Computed values

When the reaction CH2CO* → CHCO* + H* on Ru(10-11) is calculated with harmonic transition-state theory on rev-vdW-DF2 (remark: this method missed its lab check on barriers), the 200 °C forward rate constant, log10(k/s⁻¹) is 9.1, the 300 °C forward rate constant, log10(k/s⁻¹) is 9.8, the 400 °C forward rate constant, log10(k/s⁻¹) is 10.3, the log10 of the reverse rate coefficient in s⁻¹ per surface site at 300 °C, for unit coverages of the reacting species is 6.2 and the log10 of the reactive uptake coefficient per gas-surface collision at T = 300 °C is 0.0. When MoH2Cp2 adsorbed on Mo(110) is calculated with detailed balance with unit sticking on r²SCAN+rVV10//rev-vdW-DF2 (remark: the same calculation in rev-vdW-DF2 missed its lab check on binding energies; some starts fell apart, so it may be short-lived), the base-10 logarithm of the desorption rate constant in s⁻¹ at 200 °C is -17.3, the base-10 logarithm of the desorption rate constant in s⁻¹ at 300 °C is -11.1 and the base-10 logarithm of the desorption rate constant in s⁻¹ at 400 °C is -6.8. We ran harmonic transition-state theory on rev-vdW-DF2 on the surface reaction TaI5(ads) + SiI3(ads) → TaI4(ads) + SiI4(ads) on Si-terminated TaSi2(10-12) (remark: this method missed its lab check on barriers; close to its periodic image, so may depend on the cell's size; a lower path, on which other bonds change too, may exist; the barrier may be far too high, as the path may not begin at the reactant's lowest pose; further bonds break past the saddle) and found that its log10(k_f/s⁻¹) at 200 °C, per site at unit coverages is 3.5, its log10(k_f/s⁻¹) at 300 °C, per site at unit coverages is 5.1, its log10(k_f/s⁻¹) at 400 °C, per site at unit coverages is 6.3 and its log10 of the reverse rate coefficient in s⁻¹ per surface site at 300 °C, for unit coverages of the reacting species is 8.3. We ran r²SCAN+rVV10 on the band of the bend of CH bonded to two C (the 6th highest in wavenumber of 6 such; one mode per cell) at the reacting site after the step O-H* + SiPh(OMe)3 → O-SiPh(OMe)2* + MeOH on amorphous SiO2 with 4.1 OH per nm² (1.5 nm² cell) (remark: such values missed their lab check in r2SCAN+rVV10; one small patch, and a learned potential made the glass; the product may have lower forms) and found that its wave number (harmonic) is 879 1/cm and its harmonic wavenumber ν̃ of the deuterated analogue (D instead of H) is 683 1/cm. When a surface Ga atom (bonded to 4 O, and to F of the adsorbate; 2.2 Å below the adsorbate-free surface's top heavy atom) beside intact adsorbed SiF4 on bare amorphous InGaZnO4 (coverage 0.86 per nm²) is calculated with HSE06 ΔSCF on r²SCAN+rVV10 geometries (remark: its lab check passed, but had no case like this; one small patch, and a learned potential made the glass; its calibration, in a metal, may not carry over), the Ga 2p3/2 core ionization energy (relative to the vacuum level of the surface with no adsorbate, calibrated using one experimental peak) is 1124.00 eV. We ran LDA on r²SCAN+rVV10 geometries on the F_O defect at the (11-20) 180° domain wall in R3c LiNbO3 (Y wall, defect charge +1 e, site (0.25, 0.625, 0.875) of the paraelectric rhombohedral parent cell, A_wall = 82 Å² per defect) (remark: not checked against measurements; uncorrected for its images' field, which can attract the wall) and found that its defect binding energy at the domain wall, where positive values favor binding is -0.018 eV and its absolute value of the defect energy difference between the two domains is 0.016 eV. We ran r²SCAN with HSE06 band edges on a Co substitutional on Cd (Co_{Cd}) in hawleyite (CdS) (remark: such peaks were too low in GaN; this method missed its lab check on levels) and found that its free-to-bound emission peak (radiative electron capture, initial q = +1) is 1.60 eV. We ran HSE06 ΔSCF on r²SCAN geometries on an In atom (neighbours O at 2.16, 2.20, 2.20, 2.31 and 2.44 Å; H at 1.86 Å; nearest metal In at 3.09 Å; 1.86 Å from the defect) at interstitial H (charge -1; as H on metal; nearest metals In at 1.9 Å, In at 2.2 Å, In at 2.5 Å, In at 2.6 Å and Zn at 3.2 Å) in amorphous mixed oxide of indium, gallium and zinc in the atomic proportions 4:1:1 (remark: not checked against measurements; a learned potential made the glass; usually not the lowest form at this charge; includes a lasting rearrangement of the glass; without the cell's charged background, about 0.2 eV higher per unit of positive charge) and found that its In 3d core-level shift (CLS) from the mean In binding energy in the pristine film is 0.09 eV.